DFT results

Formula & Symmetry & Functional & Remark & Density of states within about 0.4 eV of the Fermi energy [states/eV per atom] \\
\hline
MgWRh2 & P4/mmm & r2SCAN+SOC & - & 0.570 \\
Nb12AlSi5C6 & P-62m & r2SCAN+rVV10 & doubtful: the average over energy may be far from the value at the Fermi level itself, and can even change the other way & 0.355 \\